Computed values

* Mg25SnSe27 (Cm): r2SCAN+rVV10 net magnetic moment μ 0.00 μB/atom
* NaAlSnP2 (R3m): the RPA on parting layers (on PBEsol's orbitals, with r2SCAN+rVV10's spacing and relaxation) exfoliation energy in the random phase approximation 78.0 meV/Å^2
* Sc3HfCu8 (P4/mmm), (001) surface plane: r2SCAN meta-GGA surface formation energy 1.90 J/m^2
* DyUO4 (Fd-3m): r2SCAN meta-GGA mass density 10.10 g/cm3, energy above the convex hull of competing phases 26 meV/atom